compound; symmetry; system; theory; remark; result
gamma-TiAl; P4/mmm; dilute Au impurity; DFT (r2SCAN); it replaces Al; "heat of solution ΔH_sol at the solubility limit 0.14 eV; volume change ΔV 1.2 Å³ per solute atom"
Mg2PN3; Cmc21; interstitial Mg, in the growth that favours it most; r2SCAN with HSE06 band edges; -; "charge-state +2 formation energy (E_F at the VB maximum) -0.01 eV; charge-state +1 formation energy (E_F at the VB maximum) 4.25 eV"
HfO2; Pca21; Mg on Hf's site next to Ti on Hf's site; DFT (r2SCAN); Mg_Hf–Ti_Hf(-4) may not be converged; E_b ((Mg_Hf-Ti_Hf)′′′′ formed from Mg_Hf′′ + Ti_Hf′′, energy released on pairing) -0.56 eV
tetragonal Ag8In; I4/mmm; -; DFT (r2SCAN); -; ΔE_f -0.02 eV atom⁻¹
sapphire (Al2O3); -; complex of a substitutional carbon impurity at the oxygen site and a substitutional gallium impurity at the aluminum site (C_O–Ga_Al); DFT (r2SCAN); -; E_b ((C_O-Ga_Al)^× formed from C_O^× + Ga_Al^×, energy released on pairing) 0.34 eV
tetragonal CsHF2(101); -; top layer a half layer of Cs, then F, from the bulk band edges; DFT (r2SCAN); -; E_vac − E_CBM -0.18 eV
Sr6YMn(BO3)6; P-1; (3-10) surface, ending in 2 O over O; r2SCAN+U; -; magnetic moment within the atomic spheres of the uppermost Mn atoms 3.29 Bohr magnetons
orthorhombic InGa2N3(100); Cmc2_1; top layer N, then Ga, from the bulk band edges; hybrid DFT (HSE06); -; E_vac − E_CBM 4.50 eV
monoclinic TaVO4(010); P2/c; top layer 2 O, then V, from the bulk band edges; hybrid DFT (HSE06); -; E_vac − E_CBM 3.46 eV
tetragonal In2Se2S; I4_1md; selenium-site vacancy (V_Se); r2SCAN+rVV10 with HSE06 band edges; -; "transition level (2+/0) above E_v 0.69 eV; transition level (2+/0) below E_c 1.66 eV; acceptor level (0/-) above E_v 1.99 eV; acceptor level (0/-) below E_c 0.36 eV; double acceptor level (-/2-) above E_v 2.08 eV; double acceptor level (-/2-) below E_c 0.27 eV"
orthorhombic Cr3C2; Pnma; neutral chromium-site vacancy (V_Cr), Wyckoff 4c, x = 0.02, y = 0.25, z = 0.1, chromium-rich; DFT (r2SCAN); -; formation energy E_f 1.98 eV
Y2HfIr3; P4/mmm; (001) surface, ending in half a plane of Y over Ir; DFT (r2SCAN); -; work function Φ 2.25 eV